{"formula": "monoclinic HfO₂", "case": "yttrium–vacancy complex (YHf–VO), on the O site with 3 Hf neighbours at a mean 2.08 Å, net spin 1 μB at charge 0 and 0 μB at charge -1", "xc": "r²SCAN", "remark": "the host also self-traps holes; such values missed their lab check", "PL FWHM (0 K, hole capture, initial charge -1) [eV]": 0.47}